First-principles data

r2SCAN run on Ca₃NTe (space group Pm-3m, #221) finished: formation energy from the elements = -1.2 eV atom⁻¹
the study of adsorption in HSE06+D4 (starting from r²SCAN's structures) run on ZnAl2SnAs4 (space group I-42m), (102) surface, slab: large finished: ΔE_H* (HSE06+D4) = -0.17 eV
PBEsol run on Hf₃Sc₃Hg₂PbN₅ (space group R3m, #160) finished: V/N = 15 Å3/atom
r2SCAN run on HfSr₆O₈ (space group Fm-3m, #225) finished: crystal density = 5.31 g/cm3, decomposition energy ΔEd (compound minus competing phases) = 24 meV per atom, energy of cohesion = 5.83 eV atom⁻¹
HSE06 run on V2Mo2O11 (space group Pmmn) finished: computed minimum direct energy gap = 2.36 eV
r2SCAN run on La3GdW6O24 (space group P1) finished: V/N = 15 Å3/atom
G₀W₀@r²SCAN, with the vacuum from r²SCAN run on RbLiO (space group Cmce), (100) surface finished: IP (G0W0) = 3.11 eV, G0W0 electron affinity = -1.74 eV
r²SCAN+rVV10 run on Ac9Sb4As2N3 (space group Pnma) finished: formation energy from the elements = -1.5 eV atom⁻¹
r2SCAN run on olivine-type SnMg₂S₄ finished: modulus of rigidity (G) = 29 GPa, Young's modulus (Y) = 73 GPa
r2SCAN run on Al₂TeO₆ (space group Pnma, #62), (101)-oriented surface finished: ionisation energy = 8.0 eV
PBEsol run on Y5Ge4Te (space group Pmmn) finished: crystal density = 6.18 g/cm3, decomposition energy ΔEd (compound minus competing phases) = 25 meV per atom, density of states at the Fermi level = 0.50 per eV per atom
r2SCAN run on Ge12Si12O47Se (space group P1) finished: crystal density = 3.51 g/cm3, decomposition energy ΔEd (compound minus competing phases) = 75 meV per atom, energy of cohesion = 5.59 eV atom⁻¹
DD-RSH-CAM with spin-orbit coupling run on (AsH3)(H2S)7(As4S4)4 (space group P1) finished: computed smallest vertical gap relative to the band gap Eg, both from DD-RSH-CAM = 0.00 eV
r2SCAN run on Al₄Mn₄Ge (space group P4/nmm, #129), (001)-oriented surface finished: surface energy γ = 1.3 J m-2
learned potential, on a structure that it relaxed and DFT didn't run on W₄Ti₃CsSi₁₄N₂₈ (space group P-6, #174), (0001)-oriented surface, slab: large finished: machine-learning force field (MLFF) adsorption energy ΔE_ads of O at a geometry relaxed only with the MLFF = 1.58 eV
r²SCAN+rVV10 run on BiNaTeSe (space group R3m, #160) finished: bulk elastic modulus = 36 GPa
r²SCAN, against HSE06's band edges run on Th3HfO8 (space group P21/c), interstitial Li finished: donor ionization energy = 1.09 eV, acceptor level above the VBM = 5.21 eV, min(ET − EV, EC − ET) for the deepest defect level = 1.09 eV
HSE06 run on SnGaMgCu₃O₆ (space group C2, #5) finished: computed energy gap = 2.3 eV
r2SCAN run on Rh₄NbTiMg₄ (space group Cmmm, #65) finished: computed energy gap = 0.0 eV
r²SCAN+rVV10 run on Ba₂SiS₃F₂ (space group Pnma, #62), (001)-oriented surface finished: surface energy γ = 0.6 J m-2
r2SCAN run on Co2GaSnGe (space group P3m1) finished: modulus of rigidity (G) = 56.9 GPa, Young's modulus (Y) = 150 GPa
derived from a search for surface states (r²SCAN+rVV10) run on Ga₃AsTe₃ (space group R3m, #160) finished: surface band gap as a percentage of the bulk gap at the semi-local level = 100 %
r2SCAN run on ZrGeTe (space group P4/nmm) finished: bulk elastic modulus = 40 GPa
r²SCAN+rVV10 run on BiW₅Ta₁₁ (space group P4/nmm, #129) finished: total magnetic moment per atom = 0.0 μB/atom